| Formula | Case | Theory | Remark | Result |
|---|---|---|---|---|
| a-InGaZnO (In:Ga:Zn = 5:1:6) | O atom (of those within 4 Å) whose 1s level changes most at an O vacancy holding one H (charge +1) | HSE06 ΔSCF on r2SCAN geometries | not checked against measurements; a learned potential made the glass; some sites include a lasting rearrangement of the glass | 1σ spread of the O 1s core-level binding-energy shift over 21 sites 0.41 eV |
| amorphous InGaO_x (In/Ga = 1/1) | O atom (of those within 4 Å) whose 1s level changes most at an O vacancy holding one H (charge -1; with two electrons trapped on metals) | r2SCAN ΔSCF | not checked against measurements; a learned potential made the glass; some sites may ionize in a larger cell; some sites aren't minima in HSE06; some sites include a lasting rearrangement of the glass; most sites are probably less stable than at charge +1 | 1σ spread of the O 1s core-level binding-energy shift over 33 sites 0.59 eV |
| amorphous InGaO_x (In/Ga = 1/2) | hydroxyl's O at an O vacancy holding two H (charge +2) | r2SCAN ΔSCF | a learned potential made the glass; some sites aren't minima in HSE06; some sites include a lasting rearrangement of the glass | 1σ spread of the O 1s core-level binding-energy shift over 8 sites 0.42 eV |
| amorphous InGaZnO4 (cooled at 270 K/ps) | O atom (of those within 4 Å) whose 1s level changes most at an O vacancy (charge +2) | r2SCAN ΔSCF | not checked against measurements; a learned potential made the glass; some sites aren't minima in HSE06; some sites include a lasting rearrangement of the glass | 1σ spread of the O 1s core-level binding-energy shift over 34 sites 0.56 eV |